With HSE06, we obtain for the Ge–vacancy complex (Ge(Al)–Vac(Al)) in α-Al₂O₃ (charge +1, spin 3/2, about C3 symmetry, nucleus: Al with 6 O at 1.84 to 1.99 Å, 1.87 Å from the atom with the most spin, mean of 3 alike) (remark: a state with opposed spins is lower; the ground state is unsure) a quadrupole coupling eQVzz/h of ²⁷Al of -2.04 MHz, a field-gradient asymmetry η of 0.36, a net spin on the atom (in its Voronoi cell) of -0.005 electrons, a net s spin on the atom (in its PAW sphere) of -0.002 electrons and a net p spin on the atom (in its PAW sphere) of -0.004 electrons. Calculations on an As substitutional on N in wurtzite AlN (charge +3, spin 1/2, about C1 symmetry, nucleus: Al with 4 N at 1.86 to 1.91 Å, 4.97 Å from the atom with the most spin) with r²SCAN on HSE06 geometries (remark: the sign means little, as η is near 1) yield a quadrupole coupling eQVzz/h of ²⁷Al of -3.71 MHz.